crystal & symmetry & case & functional & lowest q = 0 optical phonon frequency ν$_{opt}$ (minus sign if imaginary) [1/cm] \\
\hline
Sb$_{3}$As & R-3m, no. 166 & - & GGA-PBEsol & 43.65 \\
manganese nickel sulfide (MnNi$_{3}$S$_{4}$) & P-43m, no. 215 & -2.25% biaxial (110) strain at constant perpendicular cell length & GGA-PBEsol & 115.7 \\